Compound  Case  Functional  Remark  Result
ferroelectric o-phase (Pca21) ZrO2 (001) layer between two grounded Mo (110) contacts  8 cation planes thick, bcc Mo strained to fit the film, abrupt single-domain model, polarization counted from cubic fluorite, with 1 O added for each outermost cation at its top interface  PBEsol on r2SCAN+rVV10 geometries  not checked against measurements; an energy is sensitive to the k-mesh  energy difference between polarization states (up minus down) -0.30 J/m2
ferroelectric orthorhombic (Pca2_1) Hf0.5Zr0.5O2(001) sandwiched between RuAl(110) electrodes under short-circuit conditions  8 cation planes thick, ordered alloy, CsCl-type RuAl strained to fit the film, abrupt single-domain model, polarization counted from cubic fluorite, with 1/2 O removed and 1/2 F added for each outermost cation at its top interface  spin-polarized r2SCAN+rVV10 on geometries relaxed without spin  not checked against measurements  energy difference between polarization states (up minus down) -0.25 J/m2
shorted capacitor of polar (Pca21) Hf0.5Zr0.5O2 (001) on Ti-ended TiN(111) and under Au(111)  8 cation planes thick, ordered alloy, rock-salt TiN and fcc Au strained to fit the film, abrupt single-domain model, polarization counted from cubic fluorite  spin-polarized r2SCAN+rVV10 on geometries relaxed without spin  not checked against measurements; an electrode reconstructed  energy difference between polarization states (up minus down) -1.87 J/m2
TiN/o-Hf0.5Zr0.5O2/TiN stack in short circuit ((001)-oriented Pca2_1 film, Ti-terminated (111) electrodes)  8 cation planes thick, ordered alloy, rock-salt TiN strained to fit the film, abrupt single-domain model, polarization counted from cubic fluorite, with 1/2 O removed and 1/2 N added for each outermost cation at its top interface  spin-polarized r2SCAN+rVV10 on geometries relaxed without spin  not checked against measurements  energy difference between polarization states (up minus down) -0.13 J/m2
polar tetragonal (P4mm) PbZr0.5Ti0.5O3(001) slab between the (001) faces of two short-circuited nickel electrodes  16 cation planes thick, ending in (Zr,Ti)O2 below and PbO above, ordered alloy, fcc Ni strained to fit the film, single domain  LDA on r2SCAN+rVV10 geometries  not checked against measurements; an interface reacted  energy difference between polarization states (up minus down) -0.18 J/m2
polar tetragonal (P4mm) PbZr0.5Ti0.5O3(001) slab between the (001) faces of two short-circuited gold electrodes  16 cation planes thick, ending in (Zr,Ti)O2 below and PbO above, ordered alloy, fcc Au strained to fit the film, abrupt single-domain model  r2SCAN+rVV10  not checked against measurements  energy difference between polarization states (up minus down) -0.64 J/m2; top electrode (TE) bias at which neither polarisation direction is energetically favoured (first-order approximation) 0.46 V
polar tetragonal (P4mm) PbTiO3(001) slab between the (001) faces of two short-circuited chromium electrodes  16 cation planes thick, ending in TiO2 below and PbO above, bcc Cr strained to fit the film, abrupt single-domain model  r2SCAN+rVV10  not checked against measurements; an energy is sensitive to spin  energy difference between polarization states (up minus down) 0.84 J/m2